According to HSE06-D3(BJ)//r2SCAN+rVV10 with a ωB97M-V cluster correction, the etch step (*O)3Si(CH3) + HF(g) + NH3(g) → (*O)2SiF(CH3) + *OH + NH3(g) (HF breaking the Si-O back bond, with NH3 as the proton's relay) on non-crystalline SiO₂ carrying 4.1 Si-CH₃ moieties per nm² (reacting Si initially has nearest neighbors O at 1.61, 1.64 and 1.66 Å and C at 1.84 Å and loses its bond to the one at 1.66 Å, 1.45 nm² cell) (remark: r2SCAN+rVV10 missed its lab check on barriers; a better way to the gas may need less; may include the release of crowding strain; one patch of a glass that a learned potential made; one site of one small amorphous model) has a ΔE_overall (maximum of later-state minus earlier-state energy, incl. desorption) of 0.70 eV.
According to B3LYP-D4/C-PCM with no outer waters, aqueous [Ta(O2)2(OH)(H2O)3] (distorted dodecahedral, singlet, ligand bound by 4 O; ligand, in any protonation state: peroxide) has a d(O–H) of the most positively charged hydrogen of 0.973 Å, a ZPE of 260.6 kJ/mol and a Ta coordination number of 8.
At the detailed balance with unit sticking on optB88-vdW//rev-vdW-DF2 level, SiF₄ adsorbed on the W(110) surface (remark: the same calculation in rev-vdW-DF2 missed its lab check on binding energies) shows a desorption rate constant at 200 °C, log10(k/s⁻¹) of 12.1, a desorption rate constant at 300 °C, log10(k/s⁻¹) of 12.5 and a desorption rate constant at 400 °C, log10(k/s⁻¹) of 12.7.
At the r2SCAN with a full core hole level, an O atom (neighbours Ga at 1.86 Å (which has 5 O), Ga at 1.89 Å (4 O), Ga at 1.91 Å (5 O); 2.31 Å from the defect) at an O vacancy (charge +2; the missing O was bonded to 4 Ga; nearest metals Ga at 1.9 Å, Ga at 2.1 Å, Ga at 2.4 Å, Ga at 2.6 Å and Ga at 3.1 Å) in Ga₂O₃ with an amorphous structure (convolved with a 1 eV broadening function, energies calibrated on the observed peak of ZnO) (remark: not checked against measurements; a learned potential made the glass) shows an O K-edge absorption cross section at the 1st of 2 peaks of 1.40 Mb and an O K-edge XANES peak height (absolute cross section, 2nd of 2 peaks) of 0.85 Mb.
At the r2SCAN on r2SCAN+rVV10 geometries level, a C atom (bonded to 3 H and O; one of 3 alike) of gaseous trimethoxy(propyl)silane (Si(nPr)(OMe)3) (isolated gas-phase molecule) shows a ground-state Bader charge of C of 0.50 e, a Bader charge on C in the core-hole state, including the charge of the hole of -0.57 e and a difference between the highest and lowest initial-state C 1s shifts of like atoms of 0.20 eV.
According to rev-vdW-DF2//r2SCAN+rVV10, 3-hexyne adsorbed on bare Pt(111) (1.07 nm² cell) (remark: this method missed its lab check on desorption; its electronic state is in doubt) has an E_ads of the molecule (negative = bound) of -2.85 eV.
According to rev-vdW-DF2//r2SCAN+rVV10, tricarbonyl(1,3-cyclohexadiene)ruthenium adsorbed on a full inhibitor layer of acetylacetone (enol) (bound by Hacac → C5H7O2* + ½ H2; 3.4 per nm²), less one molecule per cell, on bare TiN(100) (1.78 nm² cell) (remark: not checked against measurements; its electronic state is in doubt) has an E_ads of the molecule (negative = bound) of -0.37 eV.
At the PBE0-D3(BJ)/SMD//B3LYP-D4 with 12 explicit outer waters level, [SnCl₂(OH)₂(H₂O)₂](aq) + H⁺(aq) + Cl⁻(aq) = [SnCl₃(OH)(H₂O)₂](aq) + H₂O (remark: not checked against measurements, and ωB97M-V/SMD's mean absolute error on binding constants is 1.8 log units) shows a log10 equilibrium constant (25 °C) of 3.7.
At the r2SCAN+rVV10 level, CO adsorbed on a bare GaN(101̄0) slab (intact molecule, surface coverage 1.01 nm^-2) shows a sum of the net atomic Bader charges over the adsorbate of 0.08 e and an adsorption-induced vacuum level shift of 0.60 eV.
At the B2GP-PLYP-D3(BJ)//ωB97X-D3(BJ) level, the gas-phase dissociation Ge(NHMe)(NEtMe) → Ge(NHMe) + NEtMe (remark: not checked against measurements) shows a bond dissociation energy at 0 K of 3.08 eV.
According to r2SCAN on r2SCAN+rVV10 geometries, an Al atom (in CH3Al; bonded to C, and to 4 Mo of the surface) of reacted AlHMe2 (split into CH3Al (on Mo), H (on Mo) and CH3 (on Mo)) on bare Mo(110) slab (θ = 0.89 nm⁻²) (remark: other products may be lower) has a ground-state Bader charge of Al of 1.28 e, a Bader charge on Al in the core-hole state, including the charge of the hole of 0.21 e and a ΔN_Bader of the adsorbate (core-hole state minus ground state, overestimates charge transfer) of 1.90.
At the r2SCAN ΔSCF on r2SCAN+rVV10 geometries level, an O atom (bonded to H and O, and to Zn of the surface; donating an H bond to O) of intact adsorbed H2O2 on bare a-InGaZnO₄ surface (θ = 0.86 nm⁻²) (remark: not checked against measurements; one small patch, and a learned potential made the glass; at best metastable, as a reacted form is lower; less sure, as electrons probably drifted into a level that the hole pulls down) shows a BE(O 1s) − BE(O 1s of O bonded to H and O in gaseous H₂O₂) of -1.38 eV and a final-state (screening) part of the O 1s shift (relative to O bonded to H and O in gaseous H2O2) of -2.48 eV.
At the DD-RSH-CAM level, the Taᵢ defect in rutile GeO₂ (remark: this charge state isn't settled) shows a minimum Ta–O interatomic distance in charge state +5 of 1.83 Å, a minimum Ta–O interatomic distance in charge state +3 of 1.86 Å and a minimum Ta–O interatomic distance in charge state +1 of 1.87 Å.
According to RPBE//r2SCAN+rVV10, the ligand transfer O* + CCl4 → O-CCl3* + Cl*, which hands Cl to a top Hf atom (originally bonded to 5 O) on bare amorphous HfO₂ surface (surface unit cell of 1.19 nm²) (remark: not checked against measurements; one patch of a glass that a learned potential made) has an adsorption energy of the reactant in the initial state, negative when bound of 0.36 eV and a reaction energy referenced to the separated reactants of -0.39 eV.
At the transition-state theory on rev-vdW-DF2//r2SCAN+rVV10 level, the reaction Hf(NMe2)4 → C8H23HfN4* + H* (by C-H scission; Hf(NMe2)4 = tetrakis(dimethylamido)hafnium) at a full inhibitor layer of diethyl sulfide (bound by Et2S → C2H5S* + C2H5*; 2.5 per nm²), less one molecule per cell, on Ru(0001) (clean surface) (1.57 nm² periodic slab, gas held at 10 Pa) (remark: not checked against measurements; the inhibitors move aside, over an unknown barrier; with estimated vibrations) shows an Arrhenius Ea of the reaction from the adsorbed state at 250 °C of 0.57 eV, a log10 of the rate constant from the adsorbed state in s⁻¹ at 250 °C of 3.1 and a log10 of the fraction of impinging molecules that react at 250 °C of -7.3.
According to scalar-relativistic r2SCAN, an isolated pair of neutral Cu and Hf atoms (lowest electronic state found, spin-unrestricted) has a ⟨S^2⟩ at 0.35 Å separation of 3.76, a ⟨S^2⟩ at 0.4 Å separation of 3.86, a ⟨S^2⟩ at 0.45 Å separation of 3.77, a ⟨S^2⟩ at 0.5 Å separation of 3.76, a ⟨S^2⟩ at 0.6 Å separation of 8.75 and a ⟨S^2⟩ at 0.7 Å separation of 8.75.
At the rev-vdW-DF2//r2SCAN+rVV10 level, the reaction Zr* + 4 F* + 2 CH3OH(g) → Zr vacancy + ZrF2(OCH3)2(g) + 2 HF(g) at a top Zr atom (originally bonded to 6 F) on β-phase ZrF₄(100) (surface unit cell of 1.54 nm²) (remark: r2SCAN+rVV10 missed its lab check on which materials etch) shows a total reaction energy per atom removed of 3.33 eV.
At the r2SCAN+rVV10 level, wurtzite GaN alloyed with In at 33.3% of the cation sites (uniform switching path through layered-hexagonal, (0001) film, ε_biax = -3%, one quasirandom Ga₃₂In₁₆N₄₈ cell) shows a volume per cation at the transition state of 26.68 Å3, a c/a at the transition state of 1.886 and a calculated Eg (at the transition state) of 1.1 eV.
According to PBEsol ΔSCF on r2SCAN+rVV10 geometries, a Si atom (bonded to 3 Cl and Si) of intact adsorbed Si2Cl6 on clean C54-TiSi₂(001) slab (θ = 0.64 nm⁻²) (remark: not checked against measurements; the thin slab distorts; the surface is metastable, as it has a lower form; partly dissociated, with a bond stretched by over 18%; at best metastable, as a reacted form is lower; a bond of the surface opens) has a Si 2p3/2 binding energy shift with respect to Si bound to 3 Cl and another Si in gaseous Si₂Cl₆ (adsorbate-free surface's work function added) of -3.09 eV.
At the LC-ωPBE-D3(BJ)/SMD//B3LYP-D4 level, the aqueous cleavage of the Si-N bond of Si(OSi(OH)3)(OH)2-NHSiH3 (a cluster model of nitride with silica on it) by H3PO4 (microsolvated by 3 extra waters, 1 mol/L etchant, associative route) (remark: this method missed its lab check; ωB97M-V's Si-N barriers are far below those from measured etch rates) shows a largest free energy barrier at 25 °C measured from the reactants or any preceding minimum of 28.6 kJ/mol and a log10 of the per-bond transition state theory rate in s⁻¹ at 25 °C in 1 M etchant of 7.8.
According to ωB97X-D3(BJ), gaseous CoS2 (name: cobalt disulfide) (remark: a ground state's spin is unsure) has a q_Hirshfeld(Co) of 0.37 e, a charge on each sulfur atom by Hirshfeld partitioning of -0.19 e, an unpaired spin population on cobalt from Hirshfeld analysis of 2.83 and a Hirshfeld spin density on each sulfur atom of 1.08.
At the r2SCAN+rVV10 level, the reaction Ni(CH3)* + F* + CH4(g) → Ni(CH3)2* + HF(g) at a top Ni atom (originally bonded to 5 F) on (110) surface of NiF₂ (surface unit cell of 1.20 nm²) (remark: not checked against measurements; includes a rearrangement of the surface) shows a reaction energy of ligand uptake of 2.26 eV.
At the rev-vdW-DF2//r2SCAN+rVV10 level, the removal of one surface atom as H2O(g) on HF/TiO₂(110) (rutile, 1.7 molecules nm⁻² adsorbed on the clean surface) (surface unit cell of 1.15 nm²) (remark: not checked against measurements; a rebuilt layer, which a real surface needn't reach; an upper bound; sensitive to the slab's thickness) shows a removal energy at the easiest site found, with any ligands taken from the surface of 1.14 eV.
At the DFT (r2SCAN) level, a self-supporting film (orientation (111), thickness 1.86 nm) of Cu (Fm3̄m) (9-layer slab) (remark: not checked against measurements) shows an excess energy with respect to bulk at 0 K of 0.118 eV/atom and an excess energy per unit nominal surface area at 0 K of 1.54 J/m^2.